{"formula": "Sc5Al3Ir4Co2Ni2", "sg": "Pm", "xc": "SevenNet-0 (machine-learned potential)", "bulk modulus [GPa]": 163}
{"formula": "Ni₃AgAl₄ intermetallic", "sg": "R3m", "xc": "EAM (force field)", "bulk modulus [GPa]": 82}
{"formula": "cadmium tin lead phosphide Cd₂SnPbP₄", "sg": "I-4", "xc": "PET-MAD-S 1.6 (machine-learned potential)", "bulk modulus [GPa]": 59}
{"formula": "CrIrAl₂ intermetallic", "sg": "Fm-3m", "xc": "PET-OMat-S (machine-learned potential)", "bulk modulus [GPa]": 159}
{"formula": "Ca2Pd3Si", "sg": "R-3m", "xc": "MACE-MPA-0 (machine-learned potential)", "bulk modulus [GPa]": 96}
{"formula": "Mn₃Ni intermetallic", "sg": "I4/mmm", "xc": "MEAM (force field)", "bulk modulus [GPa]": 145}
{"formula": "Be4CdTe5", "sg": "I-4m2", "xc": "DFT (PBEsol)", "bulk modulus [GPa]": 56}
{"formula": "In₄AlAs₂Sb₃", "sg": "Imm2", "xc": "PET-MAD-S 1.6 (machine-learned potential)", "bulk modulus [GPa]": 49}
{"formula": "Ag₇Cu intermetallic", "sg": "P4/mmm", "xc": "DFT (PBEsol)", "bulk modulus [GPa]": 123}
{"formula": "Pb₄Cd₂S₃Se₃", "sg": "C2/m", "xc": "DFT (PBEsol)", "bulk modulus [GPa]": 61}
{"formula": "TiRhPtCu", "sg": "P-1", "xc": "DFT (r2SCAN)", "bulk modulus [GPa]": 225}
{"formula": "MnInSn intermetallic", "sg": "P4/mbm", "xc": "MACE-MPA-0 (machine-learned potential)", "bulk modulus [GPa]": 47}
{"formula": "Sc₂Ag₂Ti₂Se₅S₃", "sg": "Cm", "xc": "PET-OMAD-S (machine-learned potential)", "bulk modulus [GPa]": 69}
{"formula": "Fr4K2ICl5", "sg": "P-3m1", "xc": "DFT (r2SCAN)", "bulk modulus [GPa]": 14}
{"formula": "In7P2As2Sb3", "sg": "R3m", "xc": "DFT (PBEsol)", "bulk modulus [GPa]": 51}
{"formula": "Pb₂Sn₄S₃Se₃", "sg": "P2/m", "xc": "DFT (PBEsol)", "bulk modulus [GPa]": 57}